Within DFT (r2SCAN), MgHfZr2 intermetallic in #123 is found to have a G of 39.7 GPa, an E-modulus of 101 GPa, a transverse contraction ratio of 0.28, a theoretical density of 6.97 g cm⁻³, a bulk modulus B of 74.2 GPa and a universal anisotropy of 1.5. Within DFT (r2SCAN), V6MoRu intermetallic in #38 is found to have a G of 54.6 GPa, an E-modulus of 151 GPa, a transverse contraction ratio of 0.39, a theoretical density of 7.74 g cm⁻³, a bulk modulus B of 224 GPa and a universal anisotropy of 2.3. NiCu3 intermetallic in #62 was studied in DFT (r2SCAN), where its G equals 63.6 GPa, its E-modulus equals 171 GPa, its transverse contraction ratio equals 0.34, its theoretical density equals 9.29 g cm⁻³, its bulk modulus B equals 179 GPa and its universal anisotropy equals 0.34. the calcium chromium tantalum oxide Ca2CrTa2O8 in #2 was studied in r²SCAN+U, where its G equals 41.5 GPa, its E-modulus equals 109 GPa, its transverse contraction ratio equals 0.31, its theoretical density equals 6.25 g cm⁻³, its bulk modulus B equals 80.6 GPa and its universal anisotropy equals 2.6. the barium molybdenum cobalt phosphide BaMoCoP2 in #119 was studied in DFT (r2SCAN), where its G equals 40.2 GPa, its E-modulus equals 104 GPa, its transverse contraction ratio equals 0.30, its theoretical density equals 5.92 g cm⁻³, its bulk modulus B equals 84.5 GPa and its universal anisotropy equals 0.25. RbHf2(PO4)3 in R-3c was studied in DFT (r2SCAN), where its G equals 55.1 GPa, its E-modulus equals 145 GPa, its transverse contraction ratio equals 0.31, its theoretical density equals 4.57 g cm⁻³, its bulk modulus B equals 126 GPa and its universal anisotropy equals 0.97. As measured, RbHf2(PO4)3 (R-3c) has a density of 4.59 g/cm³ (single crystal, directly measured density). Sc3Pd4Ga intermetallic in #123 was studied in DFT (r2SCAN), where its G equals 30.7 GPa, its E-modulus equals 85.2 GPa, its transverse contraction ratio equals 0.39, its theoretical density equals 7.73 g cm⁻³, its bulk modulus B equals 128 GPa and its universal anisotropy equals 0.82. the silver aluminum fluoride Ag6AlF12 in #148 was studied in DFT (r2SCAN), where its G equals 13.4 GPa, its E-modulus equals 37.6 GPa, its transverse contraction ratio equals 0.41, its theoretical density equals 5.69 g cm⁻³, its bulk modulus B equals 64.2 GPa and its universal anisotropy equals 0.66. Within DFT (r2SCAN), Er6Mn23 intermetallic in #225 is found to have a G of 62.9 GPa, an E-modulus of 145 GPa, a transverse contraction ratio of 0.15, a theoretical density of 7.46 g cm⁻³, a bulk modulus B of 70.1 GPa and a universal anisotropy of 0.01. MnP2S8 in #2 was studied in r²SCAN+rVV10, where its G equals 15.6 GPa, its E-modulus equals 38.1 GPa, its transverse contraction ratio equals 0.22, its theoretical density equals 2.56 g cm⁻³, its bulk modulus B equals 16.3 GPa and its universal anisotropy equals 4.5. Within DFT (r2SCAN), sodalite-type Ca4Al6O12Te is found to have a G of 30.7 GPa, an E-modulus of 83.0 GPa, a transverse contraction ratio of 0.35, a theoretical density of 2.77 g cm⁻³, a bulk modulus B of 93.5 GPa and a universal anisotropy of 0.49. the lanthanum yttrium sulfide La3Y4S8 in #12 was studied in DFT (r2SCAN), where its G equals 44.8 GPa, its E-modulus equals 113 GPa, its transverse contraction ratio equals 0.26, its theoretical density equals 4.62 g cm⁻³, its bulk modulus B equals 77.7 GPa and its universal anisotropy equals 1.2. Within DFT (r2SCAN), Au4Al intermetallic in #198 is found to have a G of 18.8 GPa, an E-modulus of 54.1 GPa, a transverse contraction ratio of 0.44, a theoretical density of 15.9 g cm⁻³, a bulk modulus B of 143 GPa and a universal anisotropy of 1.9. In the lab, Au4Al (cubic, P4132) shows a density of 16.2 g/cm³. Within DFT (r2SCAN), In2Ga3 in R-3m is found to have a G of 3.6 GPa, an E-modulus of 10.7 GPa, a transverse contraction ratio of 0.46, a theoretical density of 6.77 g cm⁻³, a bulk modulus B of 48.8 GPa and a universal anisotropy of 2.7. Within DFT (r2SCAN), Cu5Ag in Pmmm is found to have a G of 46.4 GPa, an E-modulus of 126 GPa, a transverse contraction ratio of 0.36, a theoretical density of 9.44 g cm⁻³, a bulk modulus B of 146 GPa and a universal anisotropy of 2.9. Within DFT (r2SCAN), TiZn3 in P63/mmc is found to have a G of 49.8 GPa, an E-modulus of 131 GPa, a transverse contraction ratio of 0.31, a theoretical density of 7.03 g cm⁻³, a bulk modulus B of 115 GPa and a universal anisotropy of 0.41.